First-principles data

Cd2HgZn5S8 in P1, neutral Zn vacancy (site 4 of 5), 32-atom cell, from the pure elements | PET-MAD-S 1.6 (machine-learned potential) | formation enthalpy 4.4 eV
monoclinic PdCuP₂O₇ in C2, No. 5, F substituting for O (site 3 of 4), 1 in 21 | DFT-PBEsol (remark: not the ground state) | a-axis lattice constant 8.044 Å | b lattice parameter 8.175 Å | lattice parameter c 5.400 Å | mean distance between the dopant and the closest atom 1.538 Å | atomic volume change ΔΩ/Ω_0 5.321 %